First-principles data

Ta$_2$AlC (tantalum aluminum carbide) in P6$_3$/mmc, vacancy-assisted Li migration, on the Al sublattice, in a pair with one Al vacancy
functional: RPBE on r²SCAN geometries
remark: the same calculation in r2SCAN missed its lab check; diffusion in real samples may be far faster
equilibrium-vacancy diffusion activation energy with μ_Al set to bulk Al: 3.63 eV

RhAl in Pm-3m, Y migration by the vacancy mechanism, on Rh's site, paired with a vacancy of Rh, rich limits set by the pure elements or spontaneous vacancies, ignoring other compounds
functional: optB86b-vdW on r²SCAN geometries
remark: the same calculation in r2SCAN missed its lab check; may not be converged with the cell's size; an upper bound; diffusion in real samples may be far faster
Rh-rich activation energy for diffusion via equilibrium vacancies: 4.89 eV
Al-rich activation energy for diffusion via equilibrium vacancies: 3.16 eV

zirconium disilicide (ZrSi$_2$) in Cmcm, vacancy-assisted Rh migration, replacing Si, paired with a vacancy on the Si sublattice, axis lengths c < a < b, element-rich limits from the pure elements or spontaneous vacancy formation, ignoring other compounds
functional: RPBE on r²SCAN geometries
remark: the same calculation in r2SCAN missed its lab check; diffusion in real samples may be far faster
Zr-rich activation energy for diffusion via equilibrium vacancies: 1.55 eV
Si-rich activation energy for diffusion via equilibrium vacancies: 2.38 eV